First-principles data

When CaAlSnGe2 [Cm] is calculated with HSE06 hybrid DFT (remark: doubtful: the cell and its end members may not have kept one structure), the energy of mixing from CaAl2Ge2 and CaSn2Ge2 in the P-3m1 structure is 72.43 meV/atom.
We ran DFT (PBEsol) on Ca2AlSn3Ge4 [Cm] (remark: doubtful: the cell and its end members may not have kept one structure) and found that its energy of mixing from CaAl2Ge2 and CaSn2Ge2 in the P-3m1 structure is 28.62 meV/atom.